AlN(000-1)-(2×2)-Al_ad, clean surface, neutral Ga atom on Al's site, periodic surface cell, 1.00 nm² by r2SCAN+rVV10 -> mean length of the Ga atom's bonds to the host (in an adatom's place) 1.95 Å, d<sub>mean</sub> of the Ga–host bonds, Ga in the 2nd atomic layer 2.01 angstrom, mean length of the Ga atom's bonds to the host (in the fourth atomic layer) 1.94 Å, average Ga–host bond length for Ga in the sixth atomic layer 1.94 angstrom